First-principles data

- cotunnite-type CaH₂, antimony dopant on a calcium site, 1 of 8 replaced: PBEsol+U calculated largest spacing between adjacent energy levels near the Fermi level 1.051 eV, calculated ε(lowest unoccupied) − ε(highest occupied) 0.000 eV
- Al₂N₃Sc (space group P-3m1, #164): HSE03 calculated largest spacing between adjacent energy levels near the Fermi level 2.958 eV, calculated ε(lowest unoccupied) − ε(highest occupied) 2.958 eV